- TiNbGe2 (Pmmm): DFT-PBE density of states within about 0.4 eV of the Fermi level 0.578 states/eV per atom
- Ga2In4Sb3As3 (Pmn2_1), superlattice period 2 + 2: PET-OMat-S (machine-learned potential) volume 31 Å³ per atom
- ordered Ta0.5Nb0.5N (Imm2), superlattice period 1 + 1: HSE06@PBE theoretical band gap 0.9 eV
- BiSbTe3, freestanding sheet: PBE+D3(BJ) electron affinity 4.2 eV